With WC, we obtain for orthorhombic barium iron fluoride (BaFeF4) in Cmc21, #36 (FM) an energy of formation of -3.01 eV per atom.
Calculations on trigonal cadmium mercury zinc selenide (CdHgZnSe3) in P3m1, #156 with HSE06 yield a calculated band gap of 0.48 eV.
Calculations on tetragonal lead oxide (PbO) in P42/mmc, #131 with PBEsol (remark: doubtful) yield a density of states within about 0.2 eV of the Fermi level of 0.398 states/eV per atom and a mean Fermi velocity of 2.579 10⁵ m/s.
Calculations on Ge2InSb3Se8 in C222 with SCAN yield a density of states within about 0.4 eV of the Fermi level of 0.231 states/eV per atom.